Task: estimate the OFR2 result for a neutral Al-on-Ti antisite in Ti3Ir2NiAl3 in P-62m (27-atom cell, from the pure elements) (remark: doubtful: it includes the strain energy of another functional's geometry).
Answer: formation energy 0.58 eV

Q: What does PET-OMat-S (machine-learned potential) give for tetragonal LaRhGa$_{4}$Ge$_{2}$ in P4/mmm?
A: The formation energy is -0.51 eV/atom.

Task: estimate the r2SCAN result for the (100) surface of Be2Pr2GeO7 in P-421m (3.8 Å film) (remark: not the ground state).
Answer: magnetic moment 0.33 μB/atom

Q: What does WC give for the (10$\bar{1}$0) facet of hexagonal Ca$_{2}$YGa$_{6}$ in P6/mmm (slab thickness = 19.0 Å) (remark: doubtful: it includes the strain energy of another functional's geometry)?
A: The surface energy is 1.01 J/m2.

Q: What does PBEsol give for a magnesium-for-niobium substitution in beta-Nb$_{2}$C (on 1 of 18 sublattice sites)?
A: The substitution energy is 2.24 eV.

Task: estimate the HSE06 result for the (010) facet of orthorhombic BaAg$_{2}$HfSe$_{4}$ in I222 (slab thickness = 11.4 Å).
Answer: calculated smallest direct gap 2.248 eV

Q: What does PBEsol give for a gallium-for-germanium substitution in trigonal Ti$_{5}$Ge$_{3}$ in P$\bar{3}$1m (on 1 of 18 sublattice sites)?
A: The density of states within about 0.4 eV of the Fermi level is 0.737 states/eV per atom.

Q: What does r2SCAN give for a neutral Ga vacancy (next to 2 Ag, 8 Ga and 2 Sn) in AgGa6Sn in P4/mmm (32-atom cell)?
A: The density of states within about 0.4 eV of the Fermi level is 0.398 states/eV per atom.